RPBE//rev-vdW-DF2 predicts that the reaction NH3* → NH2* + H* on Mo(110) precovered with 8.9 Cl per nm² (1.12 nm² cell) (remark: not checked against measurements; the layer rearranges into a higher form than its reference, and a lower one may exist) has a surface reaction energy ΔE, each adsorbate in its own cell of 0.26 eV.
r²SCAN+rVV10 predicts that the reaction Ru(tmm)(CO)3 → C7H5O3Ru* + H* (by C-H scission; Ru(tmm)(CO)3 = tricarbonyl(trimethylenemethane)ruthenium) at a full inhibitor layer of aniline (bound by aniline → C6H6N* + ½ H2; 2.0 per nm²) on bare Co(0001) slab (A = 1.47 nm² per cell) (remark: not checked against measurements; the inhibitors move aside, over an unknown barrier) has an energy change of reaction from isolated reactants to adsorbed products of -1.93 eV.
optB88-vdW//rev-vdW-DF2 predicts that the reaction RuO(Cp)* → RuO* + (Cp)* on Ru(10-15) (remark: this method puts whole depositions too far uphill) has a surface reaction energy ΔE, each adsorbate in its own cell of -0.38 eV.
HSE06-D3(BJ)//r²SCAN+rVV10 predicts that the reaction O-H* + O-Co(C5H5)* → (O)2Co* + CpH (later ligand exchange; following O-H* + CoCp2 → O-Co(C5H5)* + CpH; the grafted Co is bonded to one O and one OH of the surface) on a-SiO2 with 4.1 OH/nm² (A = 1.45 nm² per surface cell) (remark: not checked against measurements; one patch of a glass that a learned potential made) has an energy change of reaction, final state = separated products of 1.47 eV, a surface reaction energy excluding product desorption of 0.30 eV and an E_des of the gaseous product of 1.16 eV.
rev-vdW-DF2//r²SCAN+rVV10 gives the reaction [C2H5O]* + Mo(PhEt)2 → [C2H5O]Mo(PhEt)* + PhEt (Mo(PhEt)2 = bis(ethylbenzene)molybdenum) at a full inhibitor layer of ethanol (bound by EtOH → C2H5O* + ½ H2; 6.7 per nm²) on bare TiN(100) (1.78 nm² cell) (remark: not checked against measurements; a spectator ligand has slipped on or left its metal; other bonds change too) an energy change of reaction from isolated reactants to adsorbed products of 0.98 eV and a reaction energy between isolated reactants and isolated products of 1.43 eV.
RPBE//rev-vdW-DF2 predicts that the bond scission of adsorbed CH2CH that gives C2H2* and H* on rhodium (211) (remark: not checked against measurements) has a surface reaction energy ΔE, each adsorbate in its own cell of -0.11 eV.
rev-vdW-DF2 gives the bond scission of adsorbed CH3CCH that gives CH3CC* and H* on copper (111) (remark: not checked against measurements) a surface reaction energy ΔE, each adsorbate in its own cell of 0.48 eV.
rev-vdW-DF2//r²SCAN+rVV10 predicts that the reaction GeCl2(g) → GeCl2* (addition to dangling bonds; the Ge atom bridges the two sites) at the two atoms of the upper terrace's last dimer (bare Si and bare Si) on otherwise hydrogen-covered silicon (001)-(2×1) surface with SB steps in the rebonded configuration (A = 4.73 nm² per surface cell) (remark: not checked against measurements) has a reaction energy relative to the separated reactants of -1.53 eV.